Calculated properties

1. lutetium nickel borocarbide (LuNi2B2C) (#139), (100) surface plane, film thickness 6.9 Å: PBEsol mean nearest-neighbour distance 1.814 Å, distance between the top and bottom atomic planes of the slab 5.374 Å, smallest interatomic separation 1.456 Å
2. N2 V1 W1 (#25), substitutional Nb on the vanadium site, 1 of 8 replaced: PBEsol substitutional energy 0.37 eV
3. tetragonal stannous fluoride, (001) surface plane, film thickness 8.2 Å: PBEsol theoretical band gap 3.62 eV
4. Ge1 Se1 Sn1 Te1 (#160): PBEsol formation energy per atom -0.26 eV per atom